DFT results

r2SCAN molecular dynamics predicts that one impact of a neutral 25 eV F atom on pristine ruthenium (0001) surface (target at 0 K, bombarded at normal incidence, line of incidence 0.77 Å from Ru in the surface plane and 1.30 Å from Ru 2.0 Å beneath it, depth zero at the highest host atom, negative on the vacuum side) (remark: one trajectory, not a mean) has a distance between the projectile and the closest atom at time 0.5 fs of 2.96 angstrom, a distance between the projectile and the closest atom at time 4.3 fs of 2.36 angstrom, a distance between the projectile and the closest atom at time 8 fs of 1.77 angstrom, a distance between the projectile and the closest atom at time 12.9 fs of 1.27 angstrom, a distance between the projectile and the closest atom at time 18.4 fs of 1.75 angstrom and a distance between the projectile and the closest atom at time 23.4 fs of 1.61 angstrom.